Calculated properties

Within LDA, a sheet of In2Ga2Te3Se (remark: doubtful: it includes the strain energy of another functional's geometry) is found to have an energy of mixing from InGaSe2 and InGaTe2 as such sheets of -2.939 meV/atom.